| compound | system | functional | remark | ground-state QTAIM charge of Hf [e] | Hf Bader charge (core-hole state, incl. hole charge) [e] |
|---|---|---|---|---|---|
| hydroxylated monoclinic HfO2(-111), with 2.3 terminal OH and 2.3 bridging OH per nm² | surface Hf atom (bonded to 6 O, and to O of the adsorbate; 1.8 Å below the adsorbate-free surface's top heavy atom) beside the adsorbed product of the step O-H* + O-Hf(OMe)3* → (O)2Hf(OMe)2* + MeOH (earlier: Hf(OMe)4 monomer binds at O-H and loses OMe as MeOH), coverage 0.76 per nm² | r²SCAN on r²SCAN+rVV10 geometries | the product may have lower forms | 2.66 | 2.79 |